GaAlBi2 (Pmm2) (-3% biaxial strain in the (001) plane) was studied in BEEF-vdW, where its mean in-plane stress, positive in tension equals -1.770 GPa. AsNS2Cl6 (Immm) was studied in r2SCAN+D3(BJ), where its electron effective mass equals 0.62 m_e.